DFT results

| Crystal | Symmetry | Theory | Remark | Magnetization M [μB/atom] |
|---|---|---|---|---|
| scandium gallium nitride (ScGaN2) | P3m1 | r²SCAN | - | 0.00 |
| NaBa7Sr16Fe16N32 | Pm | r²SCAN | - | 0.00 |
| CuSiAsS | Pmn21 | HSE06 | - | 0.00 |
| CaLaZn(PO4)F4 | C2 | r²SCAN | - | 0.00 |
| Na2Sn(PO4)2 | P-3 | r²SCAN | - | 0.00 |
| titanium antimonide (TiSb2) | C2/m | r²SCAN+rVV10 | the magnetic order is undecided | 0.04 |
| platinum bismuth antimonide (Pt4Bi3Sb5) | R3 | PBEsol | - | 0.00 |
| YZrRe3Os intermetallic | P63mc | r²SCAN | - | 0.00 |